With DFT (r2SCAN), we obtain for the Σ93 (825)[11-2] symmetric tilt grain boundary in fcc Ir (remark: not checked against measurements) a W$_{sep}$ referenced to bulk-cut surfaces after relaxation of 4.58 J/m2 and a perfect-crystal cleavage energy for the planes of the boundary of 6.43 J/m2.

With dielectric-dependent range-separated hybrid r²SCAN, we obtain for an adatom of Cl on free-standing monolayer 2H-MoTe2 a charge state with the lowest formation energy at midgap E$_{F}$ of -1 e, a most positive thermodynamically stable charge of 1 e and a lower end of the range of stable charges of -1 e.

Calculations on the reaction of the F⁻ anion with SiF$_{3}$–SnH$_{3}$ (model compound for SiGeSn) that cleaves the Si–Sn linkage in water (extra explicit waters: 3, etchant: 1 M, mechanism: associative) with PBE0-D3(BJ)/SMD//B3LYP-D4 (remark: this method missed its lab check) yield a relative Gibbs energy of intermediate 1 (adduct, 25 °C, separated reactants = 0) of -17.2 kJ mol⁻¹, a G$_{rel}$(TS2) at 25 °C (Si–O bond making, isolated reactants = 0) of 2.1 kJ mol⁻¹, a ΔG of the second intermediate vs. separated reactants (adduct, 25 °C) of -11.7 kJ mol⁻¹, a Gibbs free energy of TS3 (Si-Sn bond cleavage) relative to the separated reactants at 25 °C of -2.9 kJ mol⁻¹, a ΔG(isolated reactants → IM3) at 25 °C (bond broken and new group on the center in IM3) of -23.4 kJ mol⁻¹ and a ΔG‡ of TS4 measured from the separated reactants at 25 °C (step with 2 H transfers) of -14.3 kJ mol⁻¹.

Calculations on the gas-phase dissociative electron attachment e⁻ + Fe(CO)4(NCMe) → Fe(CO)4⁻ + MeCN (NCMe: acetonitrile) with ωB97M-V//ωB97X-D3(BJ) (remark: not checked against measurements; the double hybrid and the other functionals disagree) yield a thermochemical threshold E$_{th}$(0 K) of -1.07 eV.

With HSE06-D3(BJ)//r²SCAN+rVV10, we obtain for the reaction Si-H* + MoCl5 → Si-Cl* + MoHCl4 at a full inhibitor layer of butylphosphonic acid (bound by BuPO3H2 + H* → PC4H10O3* + H2; 5.1 per nm²), less one molecule per cell, on Si(100)-(2×1), with one H on each dimer atom (1.18 nm² cell) (remark: not checked against measurements; a structure isn't fully relaxed; from a constrained structure, not a true saddle; its electronic state is in doubt) an E$_{a}$ from the adsorbed state of 1.99 eV.

With r²SCAN + dilute-defect thermodynamics with r²SCAN vibrations, we obtain for Zr$_\text{Al}$ in orthorhombic ZrAl (Cmcm) (remark: not checked against measurements; uses lower magnetic states in which it wasn't relaxed) a log₁₀ of the thermal-equilibrium defect concentration per lattice site at 400 °C at exact stoichiometry of -10.0, a base-10 logarithm of the equilibrium number of defects per lattice site at 400 °C in off-stoichiometric material with 0.2 at.% excess aluminum of -17.3 and a base-10 logarithm of the equilibrium number of defects per lattice site at 400 °C in off-stoichiometric material with 0.2 at.% excess zirconium of -2.7.

Calculations on gaseous SiCl2(NEt2) (name: dichloro(diethylamido)silicon) with ωB97X-D3(BJ) yield a Hirshfeld atomic charge of Si of 0.28 e, a partial charge per Cl atom (Hirshfeld) of -0.13 e, a q$_{Hirshfeld}$(NEt2) of -0.02 e, a Si Hirshfeld spin population of 0.62, a Hirshfeld ρ$_{s}$ per Cl atom of 0.10 and a spin population on the NEt₂ group from Hirshfeld partitioning of 0.16.

Calculations on single platinum atom on free-standing graphene with a C monovacancy under a 4% biaxial tensile strain with HSE06+rVV10 on r²SCAN+rVV10 geometries (remark: not checked against measurements; leaving the opening costs more) yield a through-plane migration barrier across the sheet from the landing site of 1.54 eV.

Calculations on the cleavage of the Si-N bond in SiF$_{3}$-NH$_{2}$ (a Si3N4 model cluster) by aqueous F⁻ (extra explicit waters: 3, etchant: 1 M, mechanism: associative) with r²SCAN-D4/SMD//B3LYP-D4 (remark: this method missed its lab check; the change with temperature is unreliable; rough, as its top isn't a saddle; ωB97M-V's Si-N barriers are far below those from measured etch rates) yield a decadic logarithm of the Eyring–Polanyi rate per bond in s⁻¹ at 80 °C with etchant at 1 mol dm⁻³ of 6.4.

With ωB97M-V//r²SCAN+rVV10, we obtain for the reaction Al* + 3 F* + 2 H2(g) → Al vacancy + AlH2F(g) + 2 HF(g) at a top Al atom (originally bonded to 3 F and 3 O) on fluorinated α-Al$_{2}$O$_{3}$ (0001) surface with an F coverage of 10.2 nm⁻² (reconstructed surface, 1.37 nm² cell) (remark: r2SCAN+rVV10 missed its lab check on which materials etch; the starting site has a lower form; the surface has many rebuilt forms, and lower ones may exist) an overall reaction energy per removed atom of 7.84 eV.

With DFT (LDA), we obtain for an antiparallel bilayer of CdI2-type CaCl2 on InSe in AbbA BaC stacking (stacking sequence read from the bottom up, capital letters denote anions, lattice-matched by strain) (remark: not checked against measurements) a theoretical bandgap of 1.67 eV.

Calculations on a shorted FeCAP made of (001)-oriented Pca21 ZrO$_{2}$ and Ta(110) electrodes (film thickness 8 cation planes, BCC Ta electrodes strained to the film, sharp interfaces, single domain, cubic fluorite reference for P) with r²SCAN+rVV10 (remark: not checked against measurements) yield an out-of-plane electric field E$_{film}$ (negative if opposed to the polarization P) of 1.2 MV/cm.